Computed values

* gaseous Si2H3, name: disilenyl radical: ωB97M-V//ωB97X-D3(BJ) adiabatic ionization energy 7.32 eV, adiabatic electron affinity 2.08 eV